With DFT (r2SCAN), we obtain for an O atom (bonded to 4 Zn; to 5 Zn without the defect; 1.88 Å from the defect) at interstitial H (charge -1; as a hydroxyl; nearest metals Zn at 2.5 Å, Zn at 2.6 Å, Zn at 2.7 Å, Zn at 2.8 Å and Zn at 2.9 Å) in amorphous gallium zinc oxide with an atomic Ga:Zn ratio of 1:5 (remark: not checked against measurements; a learned potential made the glass; metals trap two of the electrons, and in HSE06 such forms are almost never as stable as charge +1; includes a lasting rearrangement of the glass; without the cell's charged background, about 0.2 eV higher per unit of positive charge; with the core hole its sign may differ) an O 1s binding energy shift without final-state effects, relative to the O average in the defect-free film of -0.33 eV and an initial-state chemical shift of the O 1s XPS binding energy from the same atom's defect-free value of 0.16 eV.
Calculations on an O atom (bonded to 2 Ga and 2 Zn; 2.86 Å from the defect) at interstitial H (charge -1; as a hydroxyl; nearest metals Zn at 2.3 Å, Zn at 2.5 Å, Ga at 2.6 Å, Ga at 2.6 Å and Zn at 2.7 Å) in a-InGaZnO (In:Ga:Zn = 1:3:6) with DFT (r2SCAN) (remark: not checked against measurements; a learned potential made the glass; it may ionize in a larger cell; metals trap two of the electrons, and in HSE06 such forms are almost never as stable as charge +1; without the cell's charged background, about 0.2 eV higher per unit of positive charge; with the core hole its sign may differ) yield an O 1s binding energy shift without final-state effects, relative to the O average in the defect-free film of 0.45 eV and an initial-state chemical shift of the O 1s XPS binding energy from the same atom's defect-free value of -0.32 eV.
With DFT (r2SCAN), we obtain for an O atom (bonded to 2 In and 3 Zn; to 1 In and 3 Zn without the defect; 3.27 Å from the defect) at an O vacancy (charge +2; the missing O was bonded to 1 In and 2 Zn; nearest metals Zn at 2.2 Å, In at 2.2 Å, Zn at 2.2 Å, Zn at 2.5 Å and Zn at 2.8 Å) in amorphous indium zinc oxide with an atomic In:Zn ratio of 1:3 (remark: not checked against measurements; a learned potential made the glass; without the cell's charged background, about 0.2 eV higher per unit of positive charge; with the core hole its sign may differ) an O 1s binding energy shift without final-state effects, relative to the O average in the defect-free film of -0.01 eV and an initial-state chemical shift of the O 1s XPS binding energy from the same atom's defect-free value of -0.21 eV.
Calculations on an O atom (bonded to 3 Ga and 1 Zn; to 2 Ga and 1 Zn without the defect; 3.84 Å from the defect) at interstitial H (charge +1; as a hydroxyl; nearest metals Ga at 2.3 Å, Ga at 2.4 Å, Ga at 2.7 Å, Ga at 2.9 Å and Ga at 3.0 Å) in amorphous Ga-Zn oxide (Ga:Zn = 5:1) with DFT (r2SCAN) (remark: not checked against measurements; a learned potential made the glass; without the cell's charged background, about 0.2 eV higher per unit of positive charge; with the core hole its sign may differ) yield an O 1s binding energy shift without final-state effects, relative to the O average in the defect-free film of 0.14 eV and an initial-state chemical shift of the O 1s XPS binding energy from the same atom's defect-free value of 0.50 eV.
With DFT (r2SCAN), we obtain for an O atom (bonded to 1 In and 3 Zn; to 1 In and 4 Zn without the defect; 3.26 Å from the defect) at interstitial H (charge -1; as a hydroxyl; nearest metals Zn at 2.3 Å, Zn at 2.3 Å, Zn at 2.6 Å, In at 2.6 Å and In at 2.6 Å) in amorphous In-Zn oxide (In:Zn = 1:5) (remark: not checked against measurements; a learned potential made the glass; metals trap two of the electrons, and in HSE06 such forms are almost never as stable as charge +1; without the cell's charged background, about 0.2 eV higher per unit of positive charge; with the core hole its sign may differ) an O 1s binding energy shift without final-state effects, relative to the O average in the defect-free film of -0.44 eV and an initial-state chemical shift of the O 1s XPS binding energy from the same atom's defect-free value of -0.45 eV.
Calculations on an O atom (bonded to 2 Ga and 1 Zn; 3.44 Å from the defect) at interstitial H (charge -1; as H on metal; nearest metals Ga at 1.6 Å, Ga at 2.7 Å, Zn at 2.8 Å, Zn at 3.0 Å and Ga at 3.0 Å) in amorphous gallium zinc oxide with an atomic Ga:Zn ratio of 2:1 with DFT (r2SCAN) (remark: not checked against measurements; a learned potential made the glass; usually not the lowest form at this charge; includes a lasting rearrangement of the glass; without the cell's charged background, about 0.2 eV higher per unit of positive charge; with the core hole its sign may differ) yield an O 1s binding energy shift without final-state effects, relative to the O average in the defect-free film of 0.16 eV and an initial-state chemical shift of the O 1s XPS binding energy from the same atom's defect-free value of 0.05 eV.
With DFT (r2SCAN), we obtain for an O atom (bonded to 2 In and 2 Zn; 2.96 Å from the defect) at an O vacancy holding one H (charge -1; as H on metal; the missing O was bonded to 1 In, 1 Ga and 1 Zn; nearest metals Zn at 1.7 Å, Ga at 1.7 Å, In at 2.3 Å, In at 2.8 Å and Zn at 3.2 Å) in amorphous In-Ga-Zn oxide (In:Ga:Zn = 2:1:3) (remark: not checked against measurements; a learned potential made the glass; it may ionize in a larger cell; metals trap two of the electrons, and in HSE06 such forms are almost never as stable as charge +1; without the cell's charged background, about 0.2 eV higher per unit of positive charge; with the core hole its sign may differ) an O 1s binding energy shift without final-state effects, relative to the O average in the defect-free film of 0.27 eV and an initial-state chemical shift of the O 1s XPS binding energy from the same atom's defect-free value of 0.11 eV.
With DFT (r2SCAN), we obtain for an O atom (bonded to 3 In and 1 Ga; 2.67 Å from the defect) at interstitial H (charge -1; as H on metal; nearest metals Ga at 1.6 Å, Ga at 2.7 Å, Zn at 2.7 Å, Zn at 3.0 Å and Zn at 3.3 Å) in a-InGaZnO (In:Ga:Zn = 1:2:1) (remark: not checked against measurements; a learned potential made the glass; usually not the lowest form at this charge; without the cell's charged background, about 0.2 eV higher per unit of positive charge; with the core hole its sign may differ) an O 1s binding energy shift without final-state effects, relative to the O average in the defect-free film of -0.47 eV and an initial-state chemical shift of the O 1s XPS binding energy from the same atom's defect-free value of -0.47 eV.
With DFT (r2SCAN), we obtain for an O atom (bonded to 1 In and 2 Ga; 2.49 Å from the defect) at an O vacancy holding one H (charge -1; as H on metal; the missing O was bonded to 1 In and 3 Ga; nearest metals In at 1.5 Å, Ga at 1.7 Å, Ga at 2.1 Å, Ga at 2.7 Å and Ga at 3.0 Å) in amorphous indium gallium oxide with an atomic In:Ga ratio of 1:1 (remark: not checked against measurements; a learned potential made the glass; metals trap two of the electrons, and in HSE06 such forms are almost never as stable as charge +1; includes a lasting rearrangement of the glass; without the cell's charged background, about 0.2 eV higher per unit of positive charge; with the core hole its sign may differ) an O 1s binding energy shift without final-state effects, relative to the O average in the defect-free film of -0.18 eV and an initial-state chemical shift of the O 1s XPS binding energy from the same atom's defect-free value of -0.03 eV.
Calculations on an O atom (bonded to 3 Ga; 2.88 Å from the defect) at an O vacancy holding two H (charge +2; as one H on metal and a hydroxyl; the missing O was bonded to 3 Ga; nearest metals Ga at 1.7 Å, Ga at 2.1 Å, Ga at 2.9 Å, Ga at 3.3 Å and Ga at 3.4 Å) in amorphous Ga2O3 with DFT (r2SCAN) (remark: not checked against measurements; a learned potential made the glass; without the cell's charged background, about 0.2 eV higher per unit of positive charge; with the core hole its sign may differ) yield an O 1s binding energy shift without final-state effects, relative to the O average in the defect-free film of 0.45 eV and an initial-state chemical shift of the O 1s XPS binding energy from the same atom's defect-free value of 0.09 eV.
With DFT (r2SCAN), we obtain for an O atom (bonded to 3 In; 3.26 Å from the defect) at an O vacancy (charge 0; the missing O was bonded to 1 In and 3 Zn; nearest metals In at 1.9 Å, Zn at 2.0 Å, Zn at 2.3 Å, Zn at 2.4 Å and In at 2.9 Å) in amorphous indium zinc oxide with an atomic In:Zn ratio of 1:1 (remark: not checked against measurements; a learned potential made the glass; it may ionize in a larger cell; with the core hole its sign may differ) an O 1s binding energy shift without final-state effects, relative to the O average in the defect-free film of -0.60 eV and an initial-state chemical shift of the O 1s XPS binding energy from the same atom's defect-free value of -0.14 eV.
With DFT (r2SCAN), we obtain for an O atom (bonded to 1 In, 1 Ga and 2 Zn; 3.37 Å from the defect) at two interstitial H from a split H2 (charge 0; as one H on metal and a hydroxyl; the metals nearest to either H are Zn at 1.6 Å, Ga at 2.4 Å, Zn at 2.5 Å, Ga at 2.6 Å and Zn at 2.7 Å) in amorphous InGaZnO4 of low density (5.53 g/cm³) (remark: not checked against measurements; a learned potential made the glass; with the core hole its sign may differ) an O 1s binding energy shift without final-state effects, relative to the O average in the defect-free film of 0.11 eV and an initial-state chemical shift of the O 1s XPS binding energy from the same atom's defect-free value of -0.08 eV.